Calculated properties

| Formula | Space group | System | Method | Remark | Result |
|---|---|---|---|---|---|
| Pt2 Se3 Te1 | P1 | neutral Pt vacancy defect (VPt) (next to 3 Se and 3 Te), 36-atom cell | HSE06+D3(BJ) | - | DOS within ~0.4 eV of E$_{F}$ 0.189 states/eV per atom |
| O12 W4 Zr1 | I4/mmm | Ta-on-W substitution (TaW), 1 in 8 | vdW-DF2 | - | DOS within ~0.4 eV of E$_{F}$ 0.314 states/eV per atom |
| TiTaN | P3m1 | - | optPBE-vdW | - | DOS within ~0.4 eV of E$_{F}$ 0.337 states/eV per atom |
| Al2 Cu1 Ni1 | Fm$\bar{3}$m | Li-on-Cu substitution (LiCu), 1 in 8 | HSE06 | - | DOS within ~0.4 eV of E$_{F}$ 0.177 states/eV per atom |
| Ba3 Fe2 O9 Y1 | P$\bar{3}$m1 | neutral Ba vacancy defect (VBa) (site 1 of 2), 30-atom cell | vdW-DF-cx | - | DOS within ~0.4 eV of E$_{F}$ 0.332 states/eV per atom; spin polarization near the Fermi level -48.94 %; net spin magnetic moment per cell 12.39 μ_B; highest spin magnetic moment among all atomic sites 2.248 μ_B |
| Au1 Co1 Ir2 La6 | R3 | Mn-on-Ir substitution (MnIr) (next to 1 Co and 6 La), 1 in 6 | r²SCAN | - | DOS within ~0.4 eV of E$_{F}$ 0.855 states/eV per atom; spin polarization near the Fermi level -5.42 %; net spin magnetic moment per cell 3.145 μ_B; highest spin magnetic moment among all atomic sites 3.953 μ_B |
| Ge1 Mo1 Ti1 | Pnma | - | mBEEF | - | DOS within ~0.4 eV of E$_{F}$ 0.507 states/eV per atom |
| uranium trisilicide | Pm$\bar{3}$m | - | r²SCAN | - | DOS within ~0.4 eV of E$_{F}$ 0.728 states/eV per atom |
| Cr1 Mn1 Rh6 | P4/mmm | W-on-Cr substitution (WCr), 1 in 4 | r²SCAN | - | DOS within ~0.4 eV of E$_{F}$ 0.975 states/eV per atom; spin polarization near the Fermi level 27.34 %; net spin magnetic moment per cell 17.32 μ_B; highest spin magnetic moment among all atomic sites 3.655 μ_B |
| Al4 Co1 Ir1 Ni2 | I4mm | neutral Al vacancy defect (VAl) (site 1 of 2), 32-atom cell | BLYP | - | DOS within ~0.4 eV of E$_{F}$ 0.482 states/eV per atom |
| Nb3 Ta4 | R$\bar{3}$m | neutral Nb vacancy defect (VNb) (next to 1 Nb and 7 Ta), 28-atom cell | r²SCAN+SOC | - | DOS within ~0.4 eV of E$_{F}$ 1.216 states/eV per atom |
| Cu1 In1 Lu1 | P31m | Sc-on-Lu substitution (ScLu), 1 in 9 | optB88-vdW | - | DOS within ~0.4 eV of E$_{F}$ 0.434 states/eV per atom |
| TaCrGaC | P-6m2 | Zr substituting for Ta, 1 in 8 | HSE12 | - | DOS within ~0.4 eV of E$_{F}$ 0.235 states/eV per atom; spin polarization near the Fermi level 35.88 %; net spin magnetic moment per cell 18.22 μ_B; highest spin magnetic moment among all atomic sites 2.538 μ_B |
| In1 Ti3 | Pm$\bar{3}$m | neutral Ti antisite on the In site (TiIn), 32-atom cell | HISS | - | DOS within ~0.4 eV of E$_{F}$ 0.822 states/eV per atom |
| Ni7 Pd3 | P$\bar{6}$m2 | - | LDA | - | DOS within ~0.4 eV of E$_{F}$ 1.627 states/eV per atom; spin polarization near the Fermi level -58.74 %; highest spin magnetic moment among all atomic sites 0.761 μ_B |
| Co2 Mo1 Si3 Ti3 | Amm2 | Mn-on-Ti substitution (MnTi) (site 2 of 2), 1 in 12 | PBEsol | - | DOS within ~0.4 eV of E$_{F}$ 0.609 states/eV per atom; spin polarization near the Fermi level 3.40 %; highest spin magnetic moment among all atomic sites 2.064 μ_B |
| MnCu4In | P63mc | neutral In-on-Cu antisite (site 2 of 2), 36-atom cell | r²SCAN | - | DOS within ~0.4 eV of E$_{F}$ 0.258 states/eV per atom; spin polarization near the Fermi level 9.22 %; net spin magnetic moment per cell 26.71 μ_B; highest spin magnetic moment among all atomic sites 4.298 μ_B |
| Cr3 Cu2 S8 Ta1 | P2/m | - | r²SCAN+rVV10 | not the ground state | DOS within ~0.4 eV of E$_{F}$ 0.112 states/eV per atom; spin polarization near the Fermi level 16.20 %; highest spin magnetic moment among all atomic sites 2.832 μ_B |
| SrAuCuSi2 | I-4m2 | - | PBEsol | - | DOS within ~0.4 eV of E$_{F}$ 0.318 states/eV per atom |
| Bi1 Pd6 Ta1 | P4/mmm | Cd-on-Pd substitution (CdPd) (next to 8 Pd and 4 Ta), 1 in 24 | HSE12s | - | DOS within ~0.4 eV of E$_{F}$ 0.484 states/eV per atom |
| N4 Nb2 Ta1 Ti1 | P4mm | neutral Ti vacancy defect (VTi), 32-atom cell | HSE06 | - | DOS within ~0.4 eV of E$_{F}$ 0.298 states/eV per atom |
| Al3 Rh4 Ti1 | P4/mmm | neutral Al vacancy defect (VAl) (site 3 of 3), 32-atom cell | rev-vdW-DF2 | - | DOS within ~0.4 eV of E$_{F}$ 0.374 states/eV per atom |
| Ca1 Cu6 Si2 | P4/mmm | neutral Ca antisite on the Si site (CaSi), 36-atom cell | HSE06 | - | DOS within ~0.4 eV of E$_{F}$ 0.264 states/eV per atom |
| Hf1 Se2 Te4 Zr2 | P1 | As-on-Te substitution (AsTe) (site 1 of 4), 1 in 16 | r²SCAN+D3(BJ) | - | DOS within ~0.4 eV of E$_{F}$ 0.165 states/eV per atom |
| Rh2AgZn3 | P4/mmm | neutral Ag-on-Rh antisite, 24-atom cell | TM | - | DOS within ~0.4 eV of E$_{F}$ 0.284 states/eV per atom |
| Ge1 Mo1 Si3 W1 | P4mm | Sn-on-Si substitution (SnSi) (next to 4 Ge, 1 Mo, 1 Si and 4 W), 1 in 12 | LDA | - | DOS within ~0.4 eV of E$_{F}$ 0.182 states/eV per atom |
| tetragonal germanium phosphide | - | neutral Ge vacancy defect (VGe), 32-atom cell | WC | - | DOS within ~0.4 eV of E$_{F}$ 0.274 states/eV per atom |
| Cu3 Pt2 | Pm | neutral Cu vacancy defect (VCu) (site 5 of 6), 30-atom cell | HISS | - | DOS within ~0.4 eV of E$_{F}$ 0.326 states/eV per atom |
| Pt5 S4 Se5 Te1 | P3m1 | neutral Pt vacancy defect (VPt) (site 2 of 5), 45-atom cell | rVV10 | - | DOS within ~0.4 eV of E$_{F}$ 0.367 states/eV per atom |
| 2H-niobium disulfide | - | I-on-S substitution (IS), 1 in 16 | r²SCAN+rVV10 | doubtful: the cells may differ in a second way, such as a distortion that only some of them made, so their differences needn't come from the stated change | DOS within ~0.4 eV of E$_{F}$ 0.537 states/eV per atom |
| HfCoGe2 | P4/nmm | W substituting for Hf, 1 in 8 | r²SCAN+SOC | - | DOS within ~0.4 eV of E$_{F}$ 0.483 states/eV per atom |
| Hf6 In2 Pd1 | P$\bar{6}$2m | neutral H in an interstitial position (H$_{i}$), 27-atom cell | HSEsol | - | DOS within ~0.4 eV of E$_{F}$ 0.612 states/eV per atom |